With DFT-HSE06, we obtain for Mn on Ge's site in rutile GeO2 (space group P42/mnm) (charge -1, spin 2, about D2h symmetry, nucleus: Ge with 6 O at 1.85 to 1.93 Å, 2.86 Å from the atom with the most spin, mean of 2 alike) (remark: the isotropic part lacks core polarization) an isotropic ⁷³Ge hyperfine constant of -3.89 MHz and an anisotropic ⁷³Ge hyperfine coupling constant b (A∥ = a + 2b) of -0.17 MHz.
With PBEsol on HSE06 geometries, we obtain for an indium substitutional complexed with a sulfur substitutional (In_Ge–S_Ge) in Ge (at the measured lattice, charge 0, spin 1/2, about C3v symmetry, nucleus: Ge with 4 Ge at 2.45 to 2.46 Å, 3.92 Å from the atom with the most spin, mean of 6 alike) (remark: the cell is far too small for this state; sensitive to the k-mesh; rough, as it's sensitive to the k-mesh; the isotropic part lacks core polarization) an isotropic ⁷³Ge hyperfine constant of -18.1 MHz and an anisotropic ⁷³Ge hyperfine coupling constant b (A∥ = a + 2b) of -0.38 MHz.